Relaxed structures from a DFT study of these cases:
- an N vacancy with added 2 H near the interface of Al2O3 on GaN(0001)
- an N vacancy near the interface of Al2O3 on GaN(0001)

They can include metastable forms and reference structures, such as a clean host or a free molecule. Learned potentials proposed many of the starting structures, and made any amorphous part.

A periodic cell (Al52Ga75H6N74O79, charge +2, net moment 1 μB), relaxed in r2SCAN:
286
Lattice="11.4785 0 0 -0.4415 11.47 0 -0.3313 -0.3754 23.6772" pbc="T T T"
N 0.796 10.113 0.022
N 8.7 2.508 0.139
N 2.536 4.003 0.069
N 10.934 4.801 0.127
N 0.321 1.708 0.197
N 4.769 6.24 0.184
N 1.694 7.062 0.242
N 6.985 8.509 0.163
N 3.916 9.364 0.177
N 6.538 0.149 0.269
H 7.265 5.209 0.346
N 10.087 7.896 0.288
N 9.147 10.911 0.286
N 5.584 3.131 0.371
Ga 2.149 2.194 0.724
Ga 2.538 10.622 0.742
Ga 5.105 1.33 0.844
Ga 10.473 3.03 0.801
Ga 4.266 4.485 0.832
Ga 1.224 5.245 0.804
Ga 3.481 7.58 0.825
Ga 0.377 8.389 0.838
Ga 10.965 11.349 0.808
Ga 8.297 0.729 0.888
Ga 7.352 3.651 0.92
Ga 9.636 6.102 0.888
Ga 6.514 6.784 0.888
Ga 8.705 9.096 0.911
Ga 5.675 9.799 0.85
N 2.122 2.197 2.684
N 10.507 2.973 2.739
N 1.242 5.257 2.739
N 2.551 10.617 2.704
N 10.96 11.374 2.743
N 8.292 0.695 2.802
N 5.184 1.404 2.771
N 7.424 3.726 2.813
N 4.314 4.482 2.761
N 9.657 6.03 2.824
N 6.544 6.772 2.79
N 3.453 7.554 2.755
N 0.373 8.334 2.767
N 8.735 9.091 2.823
N 5.663 9.838 2.776
Ga 6.527 0.157 3.431
Ga 3.414 0.916 3.402
Ga 0.361 1.692 3.38
Ga 5.631 3.198 3.414
Ga 2.546 3.968 3.398
Ga 10.97 4.742 3.429
Ga 7.884 5.514 3.438
Ga 4.758 6.267 3.414
Ga 1.682 7.04 3.406
Ga 10.087 7.826 3.436
Ga 3.876 9.351 3.392
Ga 0.806 10.112 3.416
Ga 9.192 10.884 3.426
Ga 8.763 2.461 3.453
Ga 6.976 8.573 3.45
N 3.422 0.925 5.338
N 0.352 1.686 5.327
N 5.648 3.213 5.343
N 2.545 3.975 5.34
N 4.766 6.283 5.342
N 1.671 7.035 5.344
N 3.874 9.35 5.332
N 0.791 10.1 5.35
N 6.53 0.167 5.357
N 8.752 2.456 5.379
N 10.955 4.739 5.367
N 7.862 5.514 5.361
N 10.073 7.81 5.368
N 6.975 8.582 5.373
N 9.19 10.876 5.361
Ga -0.081 -0.093 6.008
Ga 8.297 0.666 6.01
Ga 5.19 1.43 5.985
Ga 2.104 2.193 6.002
Ga 10.524 2.955 6.015
Ga 7.416 3.73 5.995
Ga 4.317 4.492 5.963
Ga 1.234 5.257 6.013
Ga 9.63 6.022 5.999
Ga 6.538 6.792 5.988
Ga 3.434 7.563 5.972
Ga 0.358 8.317 6.007
Ga 8.754 9.089 6.007
Ga 5.637 9.858 5.997
Ga 2.547 10.615 5.999
N 8.291 0.658 7.948
N 5.178 1.439 7.918
N 2.098 2.19 7.948
N 7.416 3.73 7.931
N 4.319 4.503 7.891
N 9.615 6.015 7.936
N 6.545 6.81 7.916
N 3.428 7.567 7.906
N 0.353 8.304 7.948
N 8.767 9.085 7.943
N 5.634 9.876 7.932
N 2.535 10.616 7.935
N -0.075 -0.107 7.952
N 10.524 2.945 7.96
N 1.223 5.255 7.97
Ga 5.635 3.221 8.527
Ga 2.574 3.971 8.55
Ga 4.769 6.298 8.499
Ga 6.981 8.611 8.539
Ga 6.51 0.196 8.593
Ga 3.425 0.918 8.591
Ga 0.348 1.654 8.633
Ga 8.743 2.442 8.561
Ga 10.913 4.743 8.594
Ga 7.847 5.524 8.572
Ga 1.682 7.051 8.588
Ga 10.072 7.784 8.597
Ga 3.865 9.352 8.556
Ga 0.789 10.075 8.619
Ga 9.197 10.872 8.6
N 4.777 6.321 10.41
N 6.475 0.254 10.544
N 3.396 0.912 10.538
N 8.744 2.446 10.49
N 5.626 3.239 10.452
N 2.605 3.967 10.499
N 7.814 5.528 10.526
N 10.071 7.753 10.541
N 6.987 8.66 10.463
N 3.854 9.364 10.486
N 9.211 10.882 10.538
N 0.338 1.619 10.611
N 10.884 4.74 10.562
N 1.7 7.024 10.562
N 0.795 10.013 10.573
Ga 7.395 3.714 11.037
Ga 1.234 5.211 10.998
Ga 10.485 2.921 11.13
Ga 4.377 4.56 11.057
Ga 6.505 6.859 11.073
Ga 3.488 7.579 11.096
Ga 8.771 9.104 11.096
Ga 5.629 9.914 11.073
Ga 8.28 0.666 11.193
Ga 5.115 1.521 11.194
Ga 2.111 2.2 11.161
Ga 0.342 8.234 11.246
Ga 2.532 10.595 11.191
Ga 9.542 6.02 11.26
Ga -0.515 11.262 11.297
H 8.334 0.623 12.727
O 1.168 5.016 12.831
O 6.563 7.372 12.836
O 7.32 3.335 12.856
O 4.839 4.823 12.875
O 3.864 7.491 12.9
O 9.06 8.958 12.924
O 5.316 9.98 12.882
O 4.656 2.018 12.979
O 1.817 2.41 12.992
O 10.428 2.994 13.064
O 9.045 6.147 13.108
O 0.239 7.852 13.148
O -0.257 10.691 13.09
O 2.546 10.809 13.064
Al 8.119 7.663 13.645
Al 5.621 3.354 13.704
Al 8.763 2.883 13.834
Al 0.56 3.564 13.758
Al 5.277 8.37 13.798
Al 4.036 6.042 13.921
Al 0.875 6.382 13.902
Al 4.136 10.864 13.936
Al 10.564 9.18 14.054
Al 2.97 2.355 14.348
Al 1.132 11.123 14.273
O 8.672 1.341 14.751
O -0.257 5.247 14.796
O 2.434 6.215 14.774
O 6.959 8.629 14.841
O 4.098 3.684 14.9
Al 9.389 5.752 14.854
O 5.563 0.453 14.955
O 4.226 9.405 14.972
O 3.087 0.713 15.145
O 8.992 4.03 15.113
O 5.078 6.853 15.074
O 9.708 7.642 15.078
O 0.426 0.774 15.151
O 6.637 2.972 15.189
O 0.736 9.629 15.233
O 9.448 10.238 15.215
Al 10.154 0.489 15.348
O 1.41 3.126 15.314
Al 7.033 1.179 15.553
O 7.578 5.984 15.571
Al 7.956 9.646 15.92
Al 6.513 7.323 16.096
Al 7.485 4.246 16.158
Al 4.519 0.822 16.425
Al 0.626 1.984 16.548
Al 2.421 6.511 16.51
O 7.256 11.098 16.544
Al 4.296 3.979 16.612
Al -0.116 5.06 16.58
Al 4.072 9.163 16.656
O 10.342 1.429 16.831
O 9.766 5.843 16.896
O 0.758 6.485 16.946
O 2.59 8.226 16.898
Al 0.991 9.139 16.892
Al 9.659 7.644 16.955
O 3.787 2.365 17.133
O 5.895 4.628 17.123
O 7.997 8.271 17.058
O 6.132 1.44 17.174
O 5.356 8.094 17.345
O 3.214 5.199 17.406
O 10.784 8.932 17.445
O 3.965 10.769 17.445
O -0.002 3.555 17.483
O 8.496 3.83 17.692
Al 7.134 0.368 18.047
Al 9.548 2.461 17.982
O 1.508 1.369 18.069
Al 9.101 5.394 18.54
O 1.56 9.883 18.499
O 8.46 1.22 18.749
Al 3.039 2.237 18.692
Al 5.847 4.79 18.859
O 9.694 7.227 18.974
Al 5.078 7.741 19.051
Al 10.245 9.313 19.117
Al 1.499 -0.029 19.237
O 2.105 3.652 19.328
Al 2.936 5.308 19.328
O 4.655 6.069 19.349
Al 4.067 10.689 19.334
O 5.891 10.817 19.252
O 4.816 3.422 19.363
Al 0.266 3.504 19.375
O 10.661 4.968 19.429
O 3.748 8.844 19.447
O 8.656 10.148 19.373
O -0.659 11.043 19.351
O 10.538 2.219 19.492
O 7.474 5.301 19.451
O 1.676 6.631 19.487
O 3.386 0.676 19.586
Al 1.94 8.446 19.649
Al 9.817 0.529 19.685
Al -0.207 6.677 19.796
Al 7.089 9.71 19.887
O 6.508 8.096 19.959
O 0.103 8.513 20.078
Al 5.182 3.024 21.008
O 1.598 -0.237 21.146
Al 7.583 5.16 21.208
O 0.528 3.671 21.311
O 3.118 5.102 21.256
O 3.979 10.652 21.313
O 9.221 0.67 21.42
O 6.591 2.13 21.415
O 5.856 4.747 21.548
O 10.748 6.322 21.538
O 2.034 8.673 21.468
O 3.552 2.364 21.562
O 8.848 3.923 21.577
Al 3.207 0.499 21.676
O 9.989 9.265 21.73
O 7.221 9.741 21.665
O 7.974 6.808 21.781
O 4.825 7.627 21.754
Al 0.471 9.612 21.757
Al 8.245 2.164 21.93
Al 2.252 3.658 21.855
Al 10.572 4.544 21.926
Al 6.615 8.05 21.902
Al 4.504 5.883 22.001
Al 3.664 9.02 21.991
Al 8.74 10.493 22.145
Al 9.61 7.521 22.15
H 6.197 -0.231 22.924
H -0.024 1.315 22.853
H 1.355 6.725 22.899
H 5.448 2.637 23.062
N 3.091 0.519 23.655

A periodic cell (Al52Ga75H6N74O79, charge +1), relaxed in r2SCAN:
286
Lattice="11.4785 0 0 -0.4415 11.47 0 -0.3313 -0.3754 23.6772" pbc="T T T"
N 0.792 10.117 0.033
N 8.702 2.534 0.121
N 2.534 3.997 0.064
N 11.033 4.771 0.119
N 6.536 0.17 0.228
N 0.308 1.699 0.191
N 4.646 6.285 0.181
N 6.958 8.493 0.171
N 3.898 9.377 0.188
N 1.649 7.081 0.253
N 10.073 7.891 0.294
N 9.134 10.903 0.285
H 6.945 5.301 0.622
Ga 5.121 1.456 0.676
Ga 2.139 2.199 0.698
Ga 2.535 10.643 0.746
Ga 10.472 3.036 0.787
Ga 7.228 3.635 0.785
Ga 4.288 4.464 0.761
Ga 1.27 5.243 0.807
Ga 9.753 6.057 0.821
Ga 3.417 7.608 0.83
Ga 0.351 8.405 0.846
Ga 5.66 9.83 0.834
Ga 10.954 11.35 0.801
Ga 8.291 0.749 0.855
Ga 6.349 6.814 0.912
Ga 8.678 9.086 0.904
N 5.175 1.451 2.663
N 2.103 2.211 2.668
N 10.494 2.984 2.728
N 7.387 3.723 2.723
N 4.301 4.498 2.721
N 1.228 5.274 2.746
N 9.612 6.028 2.747
N 2.533 10.632 2.708
N 10.945 11.385 2.74
N 8.28 0.706 2.776
N 6.498 6.819 2.814
N 3.421 7.577 2.765
N 0.346 8.346 2.776
N 8.711 9.101 2.818
N 5.642 9.867 2.764
Ga 3.42 0.944 3.35
Ga 6.499 0.198 3.376
Ga 0.348 1.705 3.365
Ga 8.733 2.483 3.401
Ga 5.613 3.217 3.369
Ga 2.539 3.98 3.373
Ga 10.944 4.756 3.401
Ga 7.835 5.514 3.371
Ga 4.721 6.278 3.406
Ga 1.659 7.056 3.409
Ga 10.053 7.822 3.407
Ga 6.949 8.603 3.448
Ga 3.859 9.37 3.385
Ga 0.789 10.127 3.413
Ga 9.174 10.896 3.407
N 6.511 0.189 5.319
N 3.417 0.942 5.304
N 0.341 1.698 5.317
N 8.736 2.474 5.342
N 5.633 3.229 5.311
N 2.532 3.987 5.325
N 10.936 4.756 5.344
N 7.844 5.523 5.314
N 4.743 6.294 5.339
N 1.655 7.049 5.35
N 10.054 7.814 5.347
N 3.861 9.364 5.329
N 0.777 10.113 5.35
N 9.177 10.888 5.348
N 6.96 8.601 5.373
Ga 4.303 4.501 5.949
Ga 11.383 -0.078 5.999
Ga 8.281 0.684 5.977
Ga 5.178 1.448 5.962
Ga 2.097 2.204 5.981
Ga 10.506 2.968 5.99
Ga 7.401 3.744 5.964
Ga 1.219 5.266 5.998
Ga 9.605 6.03 5.977
Ga 6.523 6.801 5.962
Ga 3.419 7.578 5.97
Ga 0.337 8.328 5.998
Ga 8.742 9.101 5.992
Ga 5.624 9.881 5.978
Ga 2.537 10.635 5.982
N -0.082 -0.094 7.949
N 8.286 0.671 7.922
N 5.17 1.451 7.901
N 2.091 2.2 7.935
N 10.515 2.955 7.943
N 7.408 3.742 7.907
N 4.308 4.513 7.882
N 9.602 6.024 7.92
N 6.536 6.817 7.9
N 3.42 7.579 7.909
N 0.341 8.315 7.944
N 8.761 9.095 7.933
N 5.625 9.888 7.918
N 2.526 10.63 7.925
N 1.212 5.263 7.962
Ga 8.733 2.454 8.544
Ga 5.628 3.233 8.513
Ga 2.565 3.978 8.545
Ga 4.763 6.304 8.495
Ga 6.972 8.62 8.523
Ga 3.857 9.368 8.549
Ga 6.506 0.207 8.569
Ga 3.417 0.931 8.585
Ga 0.343 1.669 8.628
Ga 10.9 4.751 8.583
Ga 7.837 5.531 8.563
Ga 1.671 7.059 8.581
Ga 10.061 7.791 8.591
Ga 0.783 10.086 8.617
Ga 9.189 10.884 8.588
N 5.626 3.251 10.437
N 4.777 6.323 10.414
N 6.483 0.255 10.514
N 3.394 0.922 10.535
N 8.739 2.455 10.477
N 2.599 3.974 10.499
N 7.811 5.535 10.521
N 10.066 7.756 10.539
N 6.984 8.668 10.452
N 3.851 9.378 10.484
N 9.212 10.891 10.531
N 0.34 1.633 10.617
N 10.875 4.746 10.554
N 1.696 7.031 10.559
N 0.796 10.021 10.577
Ga 7.39 3.72 11.043
Ga 1.226 5.216 10.996
Ga 10.476 2.928 11.135
Ga 4.373 4.559 11.066
Ga 6.506 6.87 11.071
Ga 3.486 7.591 11.087
Ga 8.77 9.113 11.092
Ga 5.63 9.926 11.065
Ga 8.278 0.675 11.182
Ga 5.134 1.52 11.172
Ga 2.116 2.209 11.183
Ga 0.337 8.239 11.248
Ga 2.533 10.61 11.205
Ga 9.534 6.022 11.267
Ga -0.514 11.272 11.3
H 8.32 0.634 12.716
O 1.133 5.022 12.826
O 6.579 7.385 12.835
O 7.316 3.35 12.86
O 4.789 4.784 12.906
O 3.883 7.515 12.888
O 9.073 8.968 12.92
O 5.335 10.006 12.879
O 4.75 1.938 12.953
O 1.828 2.432 13.019
O 10.409 2.995 13.071
O 9.037 6.139 13.123
O -0.25 10.706 13.096
O 2.555 10.83 13.086
O 0.232 7.851 13.152
Al 5.609 3.304 13.725
Al 8.139 7.674 13.652
Al 0.531 3.581 13.773
Al 5.296 8.394 13.801
Al 8.738 2.885 13.86
Al 4.043 6.072 13.906
Al 0.862 6.379 13.915
Al 4.162 10.904 13.94
Al 10.571 9.193 14.063
Al 1.138 11.122 14.297
Al 2.877 2.369 14.461
O 8.674 1.329 14.758
O -0.264 5.233 14.804
O 2.443 6.2 14.755
O 6.97 8.626 14.848
Al 9.366 5.738 14.887
O 5.554 0.465 15.009
O 4.116 3.587 14.96
O 4.251 9.425 14.971
O 8.979 4.024 15.14
O 5.084 6.861 15.067
O 9.667 7.632 15.086
O 3.073 0.731 15.205
O 0.445 0.772 15.183
O 6.657 2.959 15.199
O 0.725 9.611 15.227
O 9.454 10.245 15.219
O 1.39 3.135 15.335
Al 10.169 0.499 15.365
Al 7.04 1.169 15.585
O 7.546 5.952 15.645
Al 7.966 9.645 15.932
Al 6.511 7.324 16.115
Al 7.468 4.217 16.223
Al 4.516 0.842 16.491
Al 2.443 6.51 16.496
Al 0.653 1.983 16.62
Al -0.108 5.072 16.598
O 7.259 11.09 16.562
Al 4.299 3.958 16.671
Al 4.088 9.169 16.658
O 10.353 1.448 16.837
O 9.767 5.828 16.906
O 0.764 6.525 16.888
O 2.61 8.226 16.86
Al 0.989 9.091 16.883
Al 9.637 7.623 16.987
O 7.985 8.277 17.073
O 6.158 1.445 17.207
O 3.821 2.37 17.276
O 5.895 4.517 17.262
O 3.223 5.214 17.407
O 5.346 8.067 17.352
O 10.775 8.912 17.43
O 0.035 3.572 17.491
O 3.991 10.759 17.466
O 8.513 3.812 17.717
Al 9.548 2.442 18.009
Al 7.142 0.357 18.077
O 1.526 1.414 18.134
O 1.556 9.857 18.478
Al 9.104 5.366 18.578
O 8.49 1.182 18.757
Al 3.27 2.312 18.949
Al 5.852 4.636 19.033
O 9.691 7.201 18.969
Al 5.078 7.685 19.059
Al 10.275 9.326 19.101
Al 1.533 -0.019 19.206
O 5.912 10.785 19.264
O -0.635 11.042 19.303
Al 0.31 3.477 19.364
O 2.141 3.685 19.358
O 10.697 4.96 19.423
Al 2.936 5.323 19.371
O 4.669 6.008 19.397
O 3.749 8.809 19.442
O 8.684 10.122 19.393
Al 4.094 10.653 19.361
O 10.549 2.216 19.495
O 7.498 5.242 19.519
O 1.674 6.638 19.472
O 3.402 0.605 19.602
Al 9.857 0.517 19.692
O 4.826 3.315 19.672
Al 1.937 8.446 19.651
Al -0.207 6.667 19.8
Al 7.112 9.674 19.882
O 6.505 8.074 19.953
O 0.098 8.502 20.071
O 1.575 -0.273 21.131
O 6.723 2.096 21.322
O 0.534 3.639 21.295
O 3.099 5.117 21.297
Al 7.642 5.165 21.285
O 3.977 10.625 21.331
O 9.302 0.65 21.43
O 3.413 2.29 21.533
Al 5.241 2.959 21.537
O 10.764 6.318 21.546
O 2.025 8.655 21.474
O 8.928 3.906 21.553
Al 3.164 0.463 21.665
O 5.918 4.819 21.66
O 8.01 6.864 21.741
O 10.018 9.265 21.747
O 7.238 9.725 21.661
Al 2.239 3.643 21.848
O 4.824 7.64 21.756
Al 0.468 9.603 21.765
Al 8.321 2.159 21.902
Al 10.614 4.529 21.923
Al 6.618 8.04 21.9
Al 4.5 5.898 22.012
Al 3.654 9.006 22.007
Al 9.627 7.527 22.149
Al 8.755 10.481 22.142
H -0.043 1.306 22.847
H 6.232 -0.235 22.884
H 1.324 6.735 22.91
N 3.069 0.515 23.641
N 5.212 2.834 23.64
H 8.253 5.247 23.582

A periodic cell (Al52Ga75H6N74O79, net moment 1 μB), relaxed in r2SCAN:
286
Lattice="11.4785 0 0 -0.4415 11.47 0 -0.3313 -0.3754 23.6772" pbc="T T T"
N 8.687 2.541 0.118
N 2.506 4.011 0.065
N 10.943 4.827 0.118
N 0.817 10.143 0.058
N 6.542 0.173 0.229
N 0.304 1.728 0.195
N 4.725 6.242 0.151
N 6.998 8.528 0.205
N 3.915 9.379 0.197
N 1.69 7.086 0.256
N 10.125 7.93 0.304
N 9.147 10.928 0.293
H 8.218 5.869 0.389
Ga 5.14 1.465 0.666
Ga 2.142 2.208 0.696
Ga 7.221 3.743 0.724
Ga 4.291 4.458 0.732
Ga 10.445 3.056 0.776
Ga 1.237 5.26 0.791
Ga 6.497 6.734 0.79
Ga 3.491 7.577 0.799
Ga 5.69 9.824 0.824
Ga 2.563 10.648 0.762
Ga 10.962 11.371 0.803
Ga 8.29 0.77 0.852
Ga 9.743 6.141 0.882
Ga 0.406 8.425 0.862
Ga 8.705 9.115 0.902
N 5.194 1.451 2.662
N 2.116 2.213 2.671
N 10.505 2.996 2.726
N 7.404 3.738 2.706
N 4.314 4.492 2.706
N 1.241 5.277 2.738
N 6.549 6.788 2.745
N 3.458 7.568 2.747
N 2.558 10.636 2.722
N 10.963 11.393 2.747
N 8.295 0.711 2.779
N 9.658 6.048 2.804
N 0.384 8.354 2.791
N 8.746 9.107 2.824
N 5.665 9.863 2.764
Ga 3.441 0.951 3.347
Ga 5.637 3.222 3.348
Ga 6.515 0.195 3.37
Ga 0.36 1.715 3.361
Ga 8.739 2.494 3.386
Ga 2.557 3.985 3.358
Ga 10.97 4.759 3.412
Ga 7.866 5.513 3.37
Ga 4.772 6.271 3.359
Ga 1.696 7.055 3.398
Ga 10.089 7.842 3.428
Ga 6.975 8.58 3.407
Ga 3.886 9.363 3.372
Ga 0.813 10.139 3.417
Ga 9.189 10.905 3.405
N 6.528 0.188 5.319
N 3.435 0.945 5.306
N 0.357 1.702 5.319
N 8.753 2.476 5.338
N 5.652 3.229 5.302
N 2.55 3.99 5.319
N 7.867 5.524 5.319
N 4.772 6.293 5.312
N 1.678 7.047 5.346
N 3.879 9.361 5.324
N 10.959 4.754 5.358
N 10.079 7.822 5.366
N 6.98 8.593 5.35
N 0.796 10.118 5.357
N 9.194 10.892 5.352
Ga 4.324 4.504 5.931
Ga -0.078 -0.074 5.999
Ga 8.296 0.688 5.97
Ga 5.196 1.451 5.955
Ga 2.114 2.208 5.976
Ga 10.521 2.968 5.992
Ga 7.418 3.745 5.956
Ga 1.241 5.267 5.998
Ga 9.626 6.032 5.976
Ga 6.543 6.8 5.952
Ga 3.447 7.572 5.954
Ga 0.365 8.331 5.999
Ga 8.755 9.103 5.985
Ga 5.646 9.874 5.961
Ga 2.559 10.636 5.978
N 8.3 0.672 7.92
N 5.184 1.451 7.899
N 2.105 2.202 7.936
N 10.529 2.954 7.948
N 7.423 3.742 7.904
N 4.322 4.513 7.872
N 9.618 6.024 7.923
N 6.551 6.816 7.895
N 3.437 7.575 7.901
N 0.36 8.315 7.948
N 8.774 9.095 7.932
N 5.642 9.883 7.907
N 2.544 10.631 7.925
N -0.066 -0.092 7.953
N 1.229 5.262 7.966
Ga 8.745 2.454 8.544
Ga 5.644 3.235 8.505
Ga 2.582 3.978 8.546
Ga 4.779 6.302 8.489
Ga 6.986 8.618 8.519
Ga 3.874 9.364 8.542
Ga 6.52 0.203 8.561
Ga 3.431 0.933 8.585
Ga 0.359 1.671 8.634
Ga 10.915 4.751 8.584
Ga 7.852 5.53 8.56
Ga 1.69 7.059 8.58
Ga 10.076 7.791 8.589
Ga 0.8 10.087 8.615
Ga 9.203 10.884 8.584
N 5.638 3.252 10.429
N 4.788 6.321 10.409
N 6.996 8.664 10.449
N 6.495 0.246 10.508
N 3.405 0.924 10.538
N 8.746 2.453 10.479
N 2.61 3.972 10.505
N 7.821 5.532 10.52
N 10.077 7.753 10.54
N 3.862 9.372 10.48
N 9.223 10.888 10.529
N 0.354 1.636 10.627
N 10.884 4.744 10.557
N 1.706 7.03 10.561
N 0.807 10.02 10.576
Ga 7.398 3.719 11.049
Ga 1.234 5.216 10.999
Ga 10.482 2.927 11.139
Ga 4.386 4.557 11.066
Ga 6.517 6.866 11.071
Ga 3.498 7.585 11.091
Ga 8.78 9.11 11.091
Ga 5.64 9.919 11.066
Ga 8.287 0.671 11.178
Ga 5.153 1.518 11.167
Ga 2.132 2.212 11.207
Ga 2.545 10.609 11.202
Ga 9.541 6.02 11.274
Ga 0.347 8.238 11.25
Ga -0.504 11.272 11.298
H 8.327 0.631 12.713
O 1.122 5.028 12.829
O 6.586 7.379 12.834
O 4.789 1.931 12.937
O 7.316 3.358 12.869
O 4.79 4.781 12.903
O 3.882 7.495 12.892
O 9.076 8.963 12.919
O 5.338 9.984 12.88
O 1.831 2.449 13.046
O 10.397 2.995 13.074
O 9.033 6.128 13.129
O -0.248 10.713 13.092
O 2.559 10.819 13.082
O 0.23 7.854 13.156
Al 5.602 3.302 13.732
Al 8.145 7.67 13.66
Al 0.507 3.594 13.781
Al 5.297 8.37 13.81
Al 8.727 2.882 13.872
Al 4.03 6.051 13.921
Al 0.847 6.379 13.926
Al 4.163 10.878 13.936
Al 10.572 9.201 14.065
Al 1.137 11.14 14.299
Al 2.834 2.395 14.529
O 8.651 1.32 14.758
O -0.285 5.222 14.8
O 2.427 6.196 14.764
Al 9.338 5.723 14.906
O 6.965 8.61 14.853
O 5.533 0.455 15.005
O 4.099 3.615 14.963
O 4.249 9.407 14.976
O 5.082 6.848 15.066
O 9.652 7.621 15.088
O 3.038 0.726 15.194
O 0.418 0.782 15.18
O 6.633 2.953 15.217
O 8.962 4.006 15.162
O 0.716 9.626 15.22
O 9.441 10.241 15.211
Al 10.145 0.495 15.37
O 1.344 3.152 15.362
Al 7.018 1.157 15.597
O 7.524 5.93 15.657
Al 7.961 9.629 15.938
Al 6.501 7.309 16.134
Al 7.441 4.204 16.267
Al 4.497 0.82 16.485
Al 2.416 6.49 16.513
Al 0.61 1.982 16.633
Al -0.136 5.044 16.597
O 7.249 11.077 16.559
Al 4.312 3.951 16.697
Al 4.071 9.145 16.668
O 10.324 1.437 16.844
O 2.577 8.216 16.847
O 9.745 5.809 16.904
O 0.738 6.488 16.898
Al 0.978 9.115 16.881
Al 9.638 7.608 17.001
O 7.98 8.261 17.075
O 6.133 1.411 17.216
O 3.766 2.346 17.203
O 5.89 4.489 17.328
O 3.205 5.194 17.409
O 5.328 8.045 17.361
O 10.762 8.926 17.408
O -0.022 3.56 17.521
O 3.971 10.744 17.454
O 8.498 3.802 17.742
Al 9.534 2.437 18.026
Al 7.126 0.324 18.088
O 1.504 1.415 18.123
O 1.534 9.866 18.471
Al 9.072 5.374 18.596
O 8.474 1.164 18.753
Al 3.205 2.289 18.883
O 9.712 7.201 18.933
Al 5.056 7.67 19.083
Al 10.267 9.331 19.087
Al 1.515 -0.015 19.208
Al 5.817 4.586 19.15
O 5.902 10.733 19.262
O -0.657 11.051 19.284
Al 0.269 3.483 19.406
O 2.091 3.679 19.363
Al 2.915 5.311 19.396
O 4.632 5.995 19.399
O 3.722 8.813 19.407
O 8.669 10.102 19.407
Al 4.076 10.647 19.359
O 10.519 2.211 19.522
O 10.647 4.956 19.482
O 7.485 5.295 19.503
O 1.665 6.641 19.467
O 3.365 0.591 19.572
O 4.732 3.191 19.557
Al 9.828 0.505 19.709
Al 1.92 8.452 19.655
Al -0.202 6.672 19.797
Al 7.102 9.622 19.915
O 6.504 8.016 19.958
O 0.082 8.506 20.05
O 1.542 -0.232 21.136
O 6.675 1.945 21.305
O 0.498 3.652 21.326
O 5.833 4.577 21.305
O 3.118 5.118 21.303
Al 7.55 5.288 21.29
O 3.947 10.641 21.321
O 9.272 0.655 21.436
Al 5.197 2.847 21.438
O 3.372 2.276 21.537
O 2.002 8.701 21.471
O 8.822 3.985 21.619
O 10.884 6.352 21.566
O 8.234 6.942 21.633
Al 3.139 0.468 21.673
O 4.755 7.684 21.71
O 7.249 9.668 21.679
Al 2.227 3.663 21.846
O 10.076 9.338 21.772
Al 0.472 9.656 21.79
Al 8.259 2.17 21.904
Al 10.56 4.577 21.899
Al 4.623 5.882 21.949
Al 6.645 7.919 21.939
Al 3.64 9.022 22.013
Al 8.736 10.484 22.149
Al 9.757 7.585 22.152
H 6.395 6.238 22.436
H 6.246 -0.226 22.885
H -0.049 1.331 22.851
H 1.342 6.739 22.913
N 5.2 2.83 23.609
N 3.073 0.52 23.651
